Simulation summary

bare Ge(100) p(2×2) surface with tilted dimers, Cl atom (bonded to Mo, and to Ge of the surface; one of 4 alike) of intact adsorbed MoOCl4, coverage 0.78 per nm² | r2SCAN ΔSCF on r2SCAN+rVV10 geometries (remark: not checked against measurements; at best metastable, as a reacted form is lower) | EB(Cl 2p3/2) − EB(Cl 2p3/2, Cl bonded to Mo in MoOCl4 gas): -1.85 eV | initial-state component of the Cl 2p3/2 binding energy shift with respect to Cl bound to Mo in gaseous MoOCl4: -0.13 eV | final-state component ΔE_final of the Cl 2p3/2 shift from Cl bonded to Mo in MoOCl4 gas: -1.72 eV
pristine GaN (10-10) facet, Cl atom (bonded to Si, and to Ga of the surface) of intact adsorbed SiMe3Cl, coverage 1.01 per nm² | HSE06 ΔSCF on r2SCAN+rVV10 geometries (remark: not checked against measurements; at best metastable, as a reacted form is lower) | Cl 2p3/2 XPS chemical shift from Cl bound to Si in gas-phase chlorotrimethylsilane (TMSCl): 0.09 eV
Mo(110), with half a layer of O in threefold hollows (2×1), Cl atom (in Cl4W; bonded to W; one of 2 alike) of reacted WCl5 (split into Cl4W (on Mo and O) and Cl (on Mo)), coverage 0.89 per nm² | r2SCAN ΔSCF on r2SCAN+rVV10 geometries (remark: not checked against measurements; other products may be lower) | ΔBE(Cl 2p3/2) vs. Cl bonded to H in HCl(g) (adsorbate-free surface work function Φ added): -4.03 eV | Cl 2p3/2 BE shift, initial-state part (adsorbate-free surface WF added, reference: Cl bonded to H in gas-phase HCl): -0.25 eV | electronic relaxation part of the work-function-corrected chlorine 2p3/2 XPS shift vs. Cl attached to H in HCl vapour (Φ of the adsorbate-free surface added): -3.78 eV
bare Si(100), with buckled dimers (p(2×2)), Cl atom (bonded to Mo, and to Si of the surface; one of 4 alike) of intact adsorbed MoCl5, coverage 0.85 per nm² | r2SCAN ΔSCF on r2SCAN+rVV10 geometries (remark: not checked against measurements; may be in another magnetic state; at best metastable, as a reacted form is lower; less sure, as electrons probably drifted into a level that the hole pulls down) | EB(Cl 2p3/2) − EB(Cl 2p3/2, Cl bonded to H in HCl gas): -2.32 eV | final-state component ΔE_final of the Cl 2p3/2 shift from Cl bonded to H in HCl gas: -3.42 eV
Ir(111)-(2×2)-O (θ = 1/4, fcc sites), Cl atom (in Cl4Ta; bonded to Ta, and to Ir of the surface; Cl-Ta 2.56 Å, Cl-surface Ir 2.40 Å; one of 2 alike) of reacted TaCl5 (split into Cl4Ta (on Ir and O) and Cl (on Ir)), coverage 0.98 per nm² | r2SCAN ΔSCF on r2SCAN+rVV10 geometries (remark: not checked against measurements; other products may be lower) | ΔEB(Cl 2p3/2) + Φ(adsorbate-free surface), relative to the average over 5 Cl bonded to Ta in gaseous TaCl5: -2.24 eV | initial-state part of the Cl 2p3/2 shift (relative to Cl bonded to Ta in gaseous TaCl5, a mean over 5 such atoms, after adding the adsorbate-free surface's work function): 0.23 eV | final-state (screening) part of the Cl 2p3/2 shift (relative to Cl bonded to Ta in gaseous TaCl5, a mean over 5 such atoms, after adding the adsorbate-free surface's work function): -2.47 eV
clean amorphous InGaZnO4, Cl atom (bonded to Ta; Cl-Ta 2.26 Å; one of 2 alike) of intact adsorbed TaCl5, coverage 0.86 per nm² | r2SCAN ΔSCF on r2SCAN+rVV10 geometries (remark: not checked against measurements; one small patch, and a learned potential made the glass; partly dissociated, with a bond stretched by over 18%; a bond of the surface opens) | Cl 2p3/2 core-electron binding-energy shift relative to molecular TaCl5 in the gas phase, Cl bound to Ta, mean over 5 atoms: -0.65 eV | initial-state part of the Cl 2p3/2 BE shift, referenced to Cl bonded to Ta in gaseous TaCl5, mean over 5 such atoms: 0.18 eV | ΔEFS(Cl 2p3/2) relative to the mean over 5 Cl atoms bonded to Ta in gaseous TaCl5: -0.83 eV
bare In0.5Ga0.5As(110), Cl atom (bonded to Cl, and to Ga of the surface) of intact adsorbed Cl2, coverage 0.69 per nm² | PBEsol ΔSCF on r2SCAN+rVV10 geometries (remark: not checked against measurements; the alloy is an ordered stand-in; at best metastable, as a reacted form is lower; less sure, as electrons probably drifted into a level that the hole pulls down) | Cl 2p3/2 core-level shift (CLS) from Cl bonded to Cl in the free Cl2 molecule: -4.16 eV
pristine (0001) facet of hexagonal-phase La2O3, Cl atom (in Cl2HSi; bonded to Si, and to La of the surface; one of 2 alike) of reacted SiHCl3 (split into Cl2HSi (on La and O) and Cl (on La)), coverage 0.83 per nm² | r2SCAN ΔSCF on r2SCAN+rVV10 geometries (remark: not checked against measurements; other products may be lower; a little less sure, as it converged slowly) | EB(Cl 2p3/2) − EB(Cl 2p3/2, Cl bonded to Si in SiHCl3 gas): -1.87 eV | final-state component ΔE_final of the Cl 2p3/2 shift from Cl bonded to Si in SiHCl3 gas: -1.19 eV